Simulation summary

1. Mg$_3$Ta$_6$O$_{11}$ (#164): r2SCAN + spin-orbit coupling (remark: The undoped crystal's own electrons and holes change the coefficient by 10 μV/K or more up to 10¹⁹ per cm³ at 600 K and up to 10²⁰ at 900 K, and the second set's often at heavier doping and lower temperature too. Those values, of which some even have their sign reversed, hang on the gap, and on giving electrons and holes the same relaxation time. r2SCAN usually makes a gap too narrow. HSE06 gives these bands a gap of 1.17 eV) undoped Seebeck coefficient (300 K) -128 μV/K, undoped Seebeck coefficient (600 K) -96 μV/K, undoped Seebeck coefficient (900 K) -80 μV/K